Calculations on interstitial H near the Si(111)/SiO$_{2}$ interface (0.1 Å from interface 1 in a-SiO$_{2}$, bonded to 2 Si for q = +1 and to 1 Si for q = -1) with r²SCAN (remark: one site in one model; its rebonding leaves an atom further out short of a bond; the same calculation in HSE06 missed its lab check) yield a +1/-1 CTL with respect to the VBM of Si of 0.36 eV.